{"compound": "titanium hafnium molybdenum carbide Ti2Hf2MoC5", "space_group": "R-3m", "system": "vanadium-for-hafnium substitution, sublattice concentration 1/8", "method": "DFT-PBEsol", "substitution energy [eV]": 1.36}